crystal, symmetry, case, functional, remark, "step binding energy (most stable step site vs. most stable terrace site, positive if the step is favored) [eV]", change in step line energy upon I segregation from the terrace to the step edge [meV/Å], dilute-limit Boltzmann estimate of log10(best step site occupancy/best terrace site occupancy) at 25 °C, dilute-limit Boltzmann estimate of log10(best step site occupancy/best terrace site occupancy) at 200 °C, dilute-limit Boltzmann estimate of log10(best step site occupancy/best terrace site occupancy) at 400 °C
Cu (copper), #225, "atomic I_ads on the (100) face, I line density of one atom per 7.6 Å of ledge, unreconstructed vicinal (9 -1 1) face with ledges along [011] and terraces 11.4 Å across", r2SCAN+rVV10 on rescaled PBEsol geometries, this method missed its lab check; the binding is too near zero to tell its sign, 0.02, -3, 0.3, 0.2, 0.1